amorphous InGaZnO4 of low density (4.75 g/cm³), O atom (bonded to 2 In, 1 Ga and 1 Zn; 3.25 Å from the defect) at an O vacancy (charge +2; the missing O was bonded to 2 In and 1 Ga; nearest metals Ga at 2.0 Å, In at 2.4 Å, Zn at 2.8 Å, Ga at 2.8 Å and In at 2.8 Å) by HSE06 on r2SCAN geometries (remark: such values missed their lab check; a learned potential made the glass; includes a lasting rearrangement of the glass) => ¹⁷O quadrupole coupling C_Q (eQV_zz/h) 4.68 MHz